| formula | space group | system | theory | result |
|---|---|---|---|---|
| ordered ZnS0.5Se0.5(11-20) surface | P3m1, No. 156 | 9.6 Å thin film | HSE06@PBE | calculated band gap 3.40 eV |
| α-NiS(10-10) surface | P63/mmc, No. 194 | 8.8 Å thin film | DFT (PBEsol) | work function 5.38 eV |